DFT results

Formula	Symmetry	System	Theory	Result
Au$_{5}$Ag$_{4}$In$_{6}$	Cm, no. 8	germanium replacing indium ($\mathrm{Ge_{In}}$) (site 1 of 6), site fraction 1/18	PBEsol	density of states within about 0.4 eV of the Fermi level 0.351 states/eV per atom
YbHBr	P4/nmm, no. 129	-	HSE06	volume 21.5 Å³/atom